DFT results

| compound | symmetry | method | result |
|---|---|---|---|
| Ga6CdGeAs8 | P-42m | G₀W₀@HSE06 with spin-orbit coupling | signed inversion gap at the G0W0 level (negative when bands are inverted) 0.88 eV; energy margin of the class assignment at the G0W0 level 0.88 eV; lasting inversion energy from one-shot GW 0.88 eV |
| AuPt2Pd | C2/m | r2SCAN meta-GGA | ΔHf 0.0 eV atom⁻¹ |
| Cu10W8O29 | C2/m | HSE06 hybrid DFT | ΔHf -1.6 eV atom⁻¹ |
| AlHfC | P3 | r2SCAN meta-GGA | ΔHf -0.7 eV atom⁻¹ |